First-principles data

Within WC, the (010) face of In₂GaAs₂Sb (Imm2) (t_film = 19.3 Å) (remark: doubtful: it includes the strain energy of another functional's geometry) is found to have a surface energy of 0.6 J/m². Within DFT (LDA), the (100) face of In₂GaSb₃ (I4̄m2) (t_film = 6.8 Å) is found to have a work function of 4.6 eV.